Calculated properties

When BiS2SeY in P2/m is calculated with LDA (remark: doubtful: it includes the strain energy of another functional's geometry), the energy of mixing from Bi2S2Se and Y2S2Se in the R-3m structure is 12.41 meV/atom.